crystal & case & functional & remark & result \\
\hline
amorphous HfO2 with 6.7 OH per nm² & reaction [C4H9S]* + ZrCl4 → Cl* + [C4H9S]ZrCl3 at a full inhibitor layer of butanethiol (bound by BuSH + OH* → C4H9S* + H2O; 3.3 per nm²), 1.19 nm² cell & r²SCAN+rVV10 & not checked against measurements; in the adsorbed product the ligand only bridges to the surface; one patch of a glass that a learned potential made & energy of the adsorbed products relative to the separated reactants -1.02 eV \\
TiN(111) ending in a complete oxygen layer at the would-be nitrogen sites, with every third O atom bonded to H & reaction O-H* + Ru(acac)2(CO)2 → O-Ru(acac)(CO)2* + Hacac (Ru(acac)2(CO)2 = bis(acetylacetonato)dicarbonylruthenium), surface cell area 1.62 nm² & RPBE//r²SCAN+rVV10 & not checked against measurements & reaction energy including product desorption, relative to the separated reactants 0.70 eV; reaction energy between isolated reactants and isolated products, surface annealed 0.52 eV \\